{"formula": "2H-MoS2", "case": "O_{S}-Cl_{S} pair, 2H polytype, at the measured lattice, charge +1, atom: Cl with 3 Mo at 2.48 Å, 1 O at 2.74 Å and 6 S at 3.18 Å, part of the defect", "xc": "HSE06 ΔSCF on r2SCAN geometries", "remark": "such values missed their lab check, which had only other elements", "Cl 2p core-level binding energy shift relative to substitutional Cl on the S site in charge state +1 [eV]": -0.13}
{"formula": "the gas-phase reaction HF + Si(OCH3)(OSiH3)3 → Si(OH)(OSiH3)3 + CH3F", "case": "second reactant: a molecular model of a methoxy group; surface modeled: silica", "xc": "transition-state theory with Eckart tunneling on ωB97M-V//ωB97X-D3(BJ)", "remark": "not checked against measurements", "log₁₀ of the rate coefficient in cm³ molecule⁻¹ s⁻¹ at 100 °C in the high-pressure limit": -49.4, "log₁₀ of the rate coefficient in cm³ molecule⁻¹ s⁻¹ at 200 °C in the high-pressure limit": -41.9, "log₁₀ of the rate coefficient in cm³ molecule⁻¹ s⁻¹ at 300 °C in the high-pressure limit": -36.9, "log₁₀ of the rate coefficient in cm³ molecule⁻¹ s⁻¹ at 400 °C in the high-pressure limit": -33.4}
{"formula": "SiO2(0001) (α-quartz, 9.7 geminal silanols per nm² as prepared) after adsorption of HF to a coverage of 4.2 per nm²", "case": "surface unit cell of 1.44 nm²", "xc": "r2SCAN+rVV10", "remark": "a rebuilt layer, which a real surface needn't reach; from a provisional projection", "bond-averaged H-O ICOHP for added H atoms with O coordination number 1 [eV]": -9.25, "mean ICOBI per H–O bond, added H with 1 O neighbours": 0.78}
{"formula": "Ca/Ta co-substituted wurtzite GaN with cation-site fractions of 25% Ca and 12.5% Ta", "case": "cell and ions relaxed to zero stress, single Ga30Ca12Ta6N48 SQS cell", "xc": "r2SCAN+rVV10", "remark": "this method missed its lab check", "ε_∞,⊥": 5.86, "ε_∞,∥": 5.85}
{"formula": "the gas-phase dissociative ionization e⁻ + HCOOH → HOCO + H⁺ + 2 e⁻", "case": "parent molecule: formic acid", "xc": "PBE0-D3(BJ)//ωB97X-D3(BJ)", "thermodynamic threshold energy at 0 K [eV]": 17.74}
{"formula": "hexagonal La2O3", "sg": "P-3m1", "case": "Zr on La's site, net spin 0 μB at charge +1 and 1 μB at charge 0, in a metastable form at charge +1", "xc": "HSE06", "(+/0) charge transition level above the VBM [eV]": 4.74, "(+/0) charge transition level below the CBM [eV]": 0.50}
{"formula": "clean (0001) surface of ruthenium", "case": "reaction WF6 → WF5* + F*, 1.01 nm² surface unit cell", "xc": "r2SCAN+rVV10", "d_TS(W–F) of the bond cleaved in the reaction [angstrom]": 2.39, "lower limit on the imaginary-mode wavenumber at the TS [cm^-1]": 59, "zero-point vibrational energy (ZPVE) correction to the transition-state energy vs separated reactants [eV]": -0.03}
{"formula": "Cl-terminated Si(100)-(2×1) (one Cl per dimer atom)", "case": "etch step (*Si)2(*SiCl)SiCl + CF2(g) → (*Si)(*SiCl)SiCl-CF2-*Si (CF2 inserting into the Si-Si back bond), 1.18 nm² supercell", "xc": "rev-vdW-DF2//r2SCAN+rVV10", "remark": "r2SCAN+rVV10 missed its lab check on barriers", "activation barrier relative to the adsorbed reactants [eV]": 0.29, "barrier height relative to the separated reactants [eV]": 0.18, "activation energy of the reverse reaction [eV]": 1.54, "effective activation energy E_a,eff (greatest rise from any state to any later state) [eV]": 0.29}
{"formula": "Al3Ta", "sg": "I4/mmm, No. 139", "case": "tetragonal D0_22, Al excess of 0.2 at.%", "xc": "RPBE + dilute-defect thermodynamics", "remark": "the same calculation in r2SCAN missed its lab check on diffusion in compounds; a lower path may exist", "effective activation energy for divacancy-mediated diffusion along the c axis at 300 °C (formation + migration) [eV]": 4.97}
{"formula": "amorphous indium gallium oxide with an atomic In:Ga ratio of 3:1", "case": "O atom (neighbours Ga at 1.83 Å (which has 4 O), In at 2.09 Å (5 O), In at 2.15 Å (5 O); 3.02 Å from the defect) at an O vacancy (charge 0; the missing O was bonded to 3 In and 1 Ga; nearest metals Ga at 1.5 Å, In at 1.8 Å, In at 2.4 Å, In at 3.3 Å and Ga at 3.3 Å)", "xc": "r2SCAN", "remark": "such values missed their lab check; a learned potential made the glass", "NQCC C_Q for ¹⁷O [MHz]": 4.80, "η_Q": 0.30}
{"formula": "HF on Ni-terminated δ-Ni2Si(100), indexed with b < a < c", "xc": "optB88-vdW//rev-vdW-DF2", "remark": "the same calculation in rev-vdW-DF2 missed its lab check on binding energies", "harmonic Gibbs free energy of adsorption at 10 Pa and 200 °C [eV]": 0.67, "harmonic Gibbs free energy of adsorption at 10 Pa and 300 °C [eV]": 0.87, "harmonic Gibbs free energy of adsorption at 10 Pa and 400 °C [eV]": 1.06}
{"formula": "carbon-depositing step CCN* → CN* + C* on mixed aluminum/iridium-terminated IrAl(110)", "xc": "harmonic transition-state theory on optB88-vdW//rev-vdW-DF2", "remark": "the same calculation in rev-vdW-DF2 missed its lab check on barriers; the surface itself rearranges", "decadic logarithm of the forward rate coefficient in s⁻¹ at 200 °C": -0.4, "decadic logarithm of the forward rate coefficient in s⁻¹ at 300 °C": 1.9, "decadic logarithm of the forward rate coefficient in s⁻¹ at 400 °C": 3.6, "log10 of the reverse rate coefficient in s⁻¹ per surface site at 300 °C, for unit coverages of the reacting species": 2.8}
{"formula": "Ge-doped polar orthorhombic ZrO2 (Pca2₁) with Ge on 6.25% of cation sites", "case": "(001) epitaxial film, biaxial strain of +1%, alloy modelled by one Zr30Ge2O64 SQS, spatially uniform switching where the spacer layers turn polar and the polar layers turn into spacers", "xc": "HSE06 on r2SCAN+rVV10 geometries", "remark": "not checked against measurements", "ferroelectric switching energy barrier [meV per formula unit]": 8.6}
{"formula": "β-Si3N4(0001) with 6.0 F and 6.0 NH per nm²", "case": "C atom (in C4H10AlO; bonded to 3 H and C; one of 2 alike) of reacted AlMe2(OiPr) (split into C4H10AlFO (with F from the slab, on F) and CH3 (on Si)), adsorbed at a surface density of 0.67 × 10¹⁴ per cm²", "xc": "r2SCAN ΔSCF on r2SCAN+rVV10 geometries", "remark": "not checked against measurements; other products may be lower", "C 1s CLS (zero at C attached to 3 H and C in gas-phase Me2AlOiPr) [eV]": -0.84, "initial-state part of the C 1s shift (relative to C bonded to 3 H and C in gaseous AlMe2(OiPr)) [eV]": -0.06, "final-state (screening) part of the C 1s shift (relative to C bonded to 3 H and C in gaseous AlMe2(OiPr)) [eV]": -0.78}
{"formula": "fluorinated (10-10)-oriented wurtzite ZnO, fluorine areal density 11.9×10¹⁴ cm⁻²", "case": "ligand transfer F* + AlH(CH3)2 → H* + AlF(CH3)2, which hands H to a top Zn atom (originally bonded to 4 F and 1 O), surface unit cell of 1.34 nm²", "xc": "transition-state theory on rev-vdW-DF2//r2SCAN+rVV10", "remark": "r2SCAN+rVV10 missed its lab check on barriers; a lower path may exist; the products lie above the transition state; the surface is metastable, as it has a lower form", "log10 of the first-order rate constant in s⁻¹ for reaction of the adsorbed reactant at 150 °C": 8.9, "log10 of the first-order rate constant in s⁻¹ for reaction of the adsorbed reactant at 250 °C": 9.8, "log10 of the first-order rate constant in s⁻¹ for reaction of the adsorbed reactant at 350 °C": 10.4}
{"formula": "MoOCl3(ads) → MoOCl2(ads) + Cl(ads) on the Mo(321) surface", "xc": "rev-vdW-DF2", "remark": "this method missed its lab check; it probably has a faster way to split; no saddle, as the path falls straight to the products", "forward barrier on the proposed reaction coordinate, measured from the adsorbed reactant [eV]": 0.01, "barrier along the proposed path, relative to the gas-phase reactant [eV]": -6.44}
{"formula": "CH3C(CH3)NH surface species on a TaSi2(10-12) slab with silicon termination", "xc": "r2SCAN+rVV10//rev-vdW-DF2", "remark": "the same calculation in rev-vdW-DF2 missed its lab check on binding energies", "harmonic Gibbs free energy of adsorption at 10 Pa and 200 °C [eV]": -0.41, "harmonic Gibbs free energy of adsorption at 10 Pa and 300 °C [eV]": -0.12, "harmonic Gibbs free energy of adsorption at 10 Pa and 400 °C [eV]": 0.18}
{"formula": "reaction Ir(C2H4)2Cp(g) + 49/4 O2(g) → Ir(s) + 9 CO2(g) + 13/2 H2O(g)", "xc": "ωB97M-V with measured sublimation enthalpies", "remark": "this method missed its lab check", "Δ_rH(298 K) [eV]": -54.16}
{"formula": "ionizing electron–Mo(C4H6)(CO) collision in the gas phase that yields the Mo(C4H6) cation, a neutral CO fragment and 2 free electrons", "case": "ligand: butadiene", "xc": "PBE0-D3(BJ)//ωB97X-D3(BJ)", "remark": "not checked against measurements", "thermodynamic threshold energy at 0 K [eV]": 7.93}
{"formula": "bare NiAl (110) substrate", "case": "C atom (bonded to H and 2 C; one of 4 alike) of intact adsorbed benzotriazole, adsorbed at a surface density of 1.08 × 10¹⁴ per cm²", "xc": "r2SCAN on r2SCAN+rVV10 geometries", "net Bader charge of the carbon atom in the ground state [e]": 0.01, "Bader charge on C in the core-hole state, including the charge of the hole [e]": -1.27, "change in adsorbate Bader electron population from the ground state to the core-hole state (overestimates electron transfer)": 0.94, "peak-to-peak variation of the initial-state carbon 1s shift among like atoms [eV]": 0.26}
{"formula": "S segregant at the N-terminated Mo(110)/TiN(111) coincidence interface", "case": "solute on the most open Mo site, one per 0.98 nm², 14:13 cell match, 0.8° rotation, TiN strain 0.2% and -2.7%", "xc": "r2SCAN", "remark": "not checked against measurements; an idealized interface, with no sites tried inside the TiN", "energy change on moving the solute from a substitutional site in bulk Mo to the segregation site [eV]": -0.67}
{"formula": "amorphous indium zinc oxide with an atomic In:Zn ratio of 1:1", "case": "Zn atom (bonded to 4 O at 1.98 to 2.04 Å), pristine structure from quench run 3", "xc": "r2SCAN with semicore states", "remark": "such values missed their lab check; a learned potential made the glass; the sign means little, as η is near 1", "C_Q(⁶⁷Zn) [MHz]": 18.4}
{"formula": "zinc-blende BN", "case": "Ni_{B} defect, charge-neutral, N↑ − N↓ = 3", "xc": "HSE06", "remark": "its small supercell probably lowers the symmetry; from a small supercell, whose images affect the defect strongly", "on-site IFC of Ni (softest axis) [eV/Å²]": 33.1, "intermediate principal value of the onsite force-constant tensor Φ_ii of the nickel atom [eV/Å²]": 33.1, "Ni self-force constant along the stiffest principal axis [eV/Å²]": 33.4}
{"formula": "monoclinic HfO2", "case": "diffusion of interstitial S, path: the lowest for long-range travel within one plane, charge +2", "xc": "r2SCAN", "remark": "a rival form or path lies close; not checked against measurements", "lowest eigenvalue of the saddle-point elastic dipole tensor relative to the orientation-averaged ground state (positive for lattice expansion) [eV]": -1.3, "intermediate principal value of the saddle-point elastic dipole tensor relative to the orientation-averaged ground state (positive = expansive) [eV]": 9.2, "ΔP_max, largest principal elastic dipole of the transition state after subtracting the orientation-averaged ground-state dipole (positive for dilatation of the crystal) [eV]": 22.0}
{"formula": "otherwise clean Si(001)-2×1, with one C atom just under the site", "case": "reaction SiH2* → SiH* + H* (decomposition of an adsorbed fragment; the group's H moves to a surface Si atom that is bonded to its site) bridging neighbouring atoms of two dimers in one row (Si and Si), 2.36 nm² cell", "xc": "transition-state theory on rev-vdW-DF2//r2SCAN+rVV10", "remark": "r2SCAN+rVV10 missed its lab check on barriers; a state with two lone dangling bonds may have a lower, spin-polarized form", "log10(k/s⁻¹) at 400 °C": 10.2, "log10(k/s⁻¹) at 600 °C": 10.8, "log10(k/s⁻¹) at 800 °C": 11.2, "log10(k/s⁻¹) at 1000 °C": 11.5}
{"formula": "clean (110) surface of tungsten", "case": "reaction Zr(NMe2)4 → Zr(NMe2)3* + NMe2* (Zr(NMe2)4 = tetrakis(dimethylamido)zirconium) at a full inhibitor layer of acetylacetone (enol) (bound by Hacac → C5H7O2* + ½ H2; 2.7 per nm²), 1.48 nm² surface unit cell", "xc": "r2SCAN+rVV10", "remark": "not checked against measurements; the inhibitors move aside, over an unknown barrier", "reaction energy with the products still adsorbed, referenced to the separated reactants [eV]": 1.08}
{"formula": "Σ3 (22-1)/(001)[1-10] asymmetric tilt GB in RuAl with the CsCl structure", "xc": "r2SCAN + Landauer transport", "remark": "this method missed its lab check on pure metals' clean boundaries", "resistance-area product [fΩ m²]": 1.75, "mean electron reflection probability for incidence from the (22-1) grain [%]": 71.1, "mean electron reflection probability for incidence from the (001) grain [%]": 68.5, "Landauer conductance per unit cross-sectional area [×10¹⁵ S/m²]": 0.3987}
{"formula": "bare, unpassivated (0001) surface of the α polymorph of Al2O3", "case": "surface Al atom (bonded to 3 O, and to C of the adsorbate; 0.3 Å above the adsorbate-free surface's top heavy atom) beside intact adsorbed thiophene, adsorbed at a surface density of 0.73 × 10¹⁴ per cm²", "xc": "r2SCAN+rVV10", "d_Al-O [angstrom]": 1.71, "r(Al_surf–C_ads) [angstrom]": 2.26}
{"formula": "Ga diffusion along the Σ9 (221)[1-10] symmetric tilt grain boundary in fcc Al", "xc": "PBEsol", "remark": "the same calculation in r2SCAN missed its lab check", "excess energy of Ga on a substitutional site over the most favorable Ga configuration there [eV]": 0.00, "energy of the Ga–vacancy pair on the Al lattice sites above the Ga ground-state configuration there [eV]": 0.54, "Ga interstitial(cy) energy relative to the Ga ground-state configuration there [eV]": 0.44}
{"formula": "single Ru adatom at a square-microfacet (A-type) step on the Ag(111) surface", "xc": "r2SCAN+rVV10", "remark": "this method missed its lab check on metal adatoms; one such structure, met by chance", "atomic adsorption energy with respect to the isolated atom, once incorporated into or reconstructing the surface [eV]": -3.960}
{"formula": "N on O's site in amorphous In-Ga oxide (In:Ga = 1:1)", "case": "at an O site originally bonded to Ga at 2.02 Å, In at 2.09 Å, In at 2.17 Å, In at 2.33 Å", "xc": "HSE06 (relaxed in HSE06)", "remark": "a learned potential made the glass; not checked against measurements, and a related check on crystals missed; one site in one model", "effective correlation energy U_eff [eV]": -0.54}
{"formula": "vacancy-compensated Al-doped Pca2₁ ZrO2, Al on 6.25% of cation sites and vacancies on 1.56% of O sites", "case": "in-plane lattice fixed to the polar phase's (111) plane at +1% biaxial strain, most stable orientation of this phase, one Zr30Al2O63 special quasirandom structure", "xc": "LDA", "remark": "not checked against measurements", "energy relative to the polar o-phase (Pca2_1) film [meV per formula unit]": 0.0}